DFT-HSE06 predicts that Ga4HgP4Se (R3m) has an average volume per atom of 21.8 Å^3/atom.
DFT-r2SCAN predicts that Au4In4Te3Se5 (P1) has a hole effective mass mh* harmonically averaged over directions of 0.528 m₀ and a formation energy referenced to the I-42m phases of AuInTe2 and AuInSe2 of 2.664 meV atom⁻¹.
DFT-r2SCAN gives W_Hf in AlGe4Hf2 (P-4m2) (1/8 substitution) a unit-cell edge length a of 3.723 Å, a lattice parameter c of 9.237 Å, a mean dopant–neighbour distance over the 10 closest atoms of 2.790 Å and a change in average atomic volume of -1.802 %.
Stillinger-Weber (force field) predicts that S2Se2TeZn5 (P1) has an arithmetic mean of the Voigt and Reuss shear moduli of 34.12 GPa, a VRH-averaged elastic modulus E of 89.52 GPa, a maximum phonon frequency at Γ (simulation cell) of 435.4 cm-1, a formation energy referenced to the C2 phases of Zn5S3Se2 and Zn5Te3Se2 of 14.08 meV atom⁻¹, a polycrystalline Poisson's ratio ν (Hill average) of 0.312 and an isotropic aggregate VP of 5.033 km s⁻¹.
DFT-PBEsol gives the (11-20) face of AlC2PV4 (P-6m2) (thickness t = 4.4 Å) a density of states N(E) averaged over approximately EF ± 0.2 eV of 0.765 states/eV per atom.
DFT-PBEsol gives Zn_In in Al2CIn (P63/mmc) (1/8 substitution) a density of states N(E) averaged over approximately EF ± 0.4 eV of 0.194 states/eV per atom.
DFT-HSE06 gives Ni substituting for Fe in monoclinic FeAsO4 (P21/c) (1 in 8) (remark: not the ground state; doubtful: a missing or small moment may come from starting with too little spin, or none) a total spin moment ms of the cell of 36 μ_B.
DFT-PBEsol predicts that SrFeRuO6 (P312) (remark: doubtful) has a total magnetic moment per atom of 0.00 Bohr magnetons per atom.
r²SCAN+rVV10 predicts that CdSn3O4 (P21/m) has a unit-cell edge length a of 7.352 Å, a cell parameter along the b axis of 4.014 Å and a lattice parameter c of 9.363 Å.
DFT-r2SCAN predicts that the (100) surface of CaIrGa3 (I4mm) (8.4 Å film) has a nearest-neighbor distance averaged over all atoms of 2.580 Å, a vertical distance between the film's topmost and bottommost nuclei of 7.261 Å and a closest atom–atom distance of 2.377 Å.
r²SCAN+SOC gives the (010) surface of Hf5Zr2N2 (C2/m) (8.8 Å film) a density of states N(E) averaged over approximately EF ± 0.2 eV of 0.752 states/eV per atom.
mBEEF gives Na substituting for Zr in ZrAgZn2 (P4/mmm) (1 in 8) (remark: doubtful: the average over energy may be far from the value at the Fermi level itself, and can even change the other way) a density of states N(E) averaged over approximately EF ± 0.4 eV of 0.497 states/eV per atom.
DFT-PBEsol predicts that FeLaSi2 (P21/m) has an average volume per atom of 17.4 Å^3/atom.
rVV10 gives Ca2I6Mn (P-31m) (remark: doubtful) a hole effective mass mh* harmonically averaged over directions of 0.945 m₀.
DFT-PBEsol gives Ta_Zr in CrV3Zr2 (R-3m) (1/8 substitution) a substitution energy E_sub of -0.32 eV.
DFT-HSE06 gives the (110) surface of Rh4PdAl5 (P4/mmm) (8.3 Å film) (remark: doubtful: it includes the strain energy of another functional's geometry) a surface energy σ of 1.94 J m⁻².
DFT-r2SCAN gives Hf5Zn (Cmmm) an average volume per atom of 20.7 Å^3/atom.
DFT-HSE06 gives Tl_Al in Al2GaIn3Sb6 (P2) (1/4 substitution) a theoretical largest eigenvalue gap in the neighborhood of the Fermi level of 0.561 eV and a theoretical energy gap between occupied and unoccupied states of 0.561 eV.
optB88-vdW predicts that the (101) surface of Ti5NiGa4 (P4/mmm) (11.0 Å film) (remark: doubtful: it includes the strain energy of another functional's geometry) has a surface energy σ of 2.14 J m⁻².
DFT-HSE06 gives the (100) face of Ag4AlAu (Cmmm) (thickness t = 7.8 Å) a WF of 4.32 eV.
WC predicts that Ag_Mg (8-fold site) in AuMg4Sc5 (P4/mmm) (1/16 substitution) has a density of states N(E) averaged over approximately EF ± 0.4 eV of 1.070 states/eV per atom.
DFT-HSE06 predicts that the (100) surface of TaCo2Ni (I-4m2) (3.6 Å film) (remark: doubtful: it includes the strain energy of another functional's geometry) has a surface energy σ of 2.69 J m⁻².
HISS predicts that a sheet of Si2Te has an E_vac − E_CBM of 4.16 eV.
DFT-PBEsol predicts that MgPd3Y2 (P4/mmm) has an average volume per atom of 19.1 Å^3/atom.
TM gives Sb_i^{×} in La2MgNi3Sb4 (P-4m2) (30-atom host supercell, chemical potentials taken from the elemental phases) (remark: doubtful: it includes the strain energy of another functional's geometry) a formation energy of 2.29 eV.
optB88-vdW gives a (001) film of La2Ni3Si2 (about 12 Å thick (on the ordered crystal's own axes), with Cu for the outermost Ni) a density of states N(E) averaged over approximately EF ± 0.2 eV of 0.752 states/eV per atom.
DFT-r2SCAN gives Ge_Si (site 3 of 3) in PdPtSi (Pm) (1/12 substitution) a substitution energy E_sub of 0.84 eV.
DFT-PBEsol gives V_Sc^{×} (site 1 of 2) in Hf2N6Sc3Zr (C2/m) (36-atom host supercell, chemical potentials taken from the elemental phases) a formation energy of 4.44 eV.
r²SCAN+rVV10 predicts that Ni2Si2Zr (I4/mmm) has a density of states N(E) averaged over approximately EF ± 0.4 eV of 0.583 states/eV per atom.
vdW-DF-cx gives BiNb2Pd9 (P4/mmm) a density of states N(E) averaged over approximately EF ± 0.4 eV of 0.751 states/eV per atom.
DFT (LDA) predicts that BaMgAuGa2 (Imm2) has a density of states N(E) averaged over approximately EF ± 0.2 eV of 0.500 states/eV per atom.
rVV10 gives a sheet of 1T-tantalum carbosulfide (P-3m1) (2 monolayers) a cleaving energy of 0.49 J m⁻².